Computed values

compound & system & theory & remark & enthalpy relative to the separated reactants at 298 K [kJ/mol] \\
\hline
the product complex of the gas-phase ligand exchange RuF5 + SiH(CH3)3 → RuHF4 + SiF(CH3)3 & quartet & ωB97M-V//ωB97X-D3(BJ) & not checked against measurements & -282.1 \\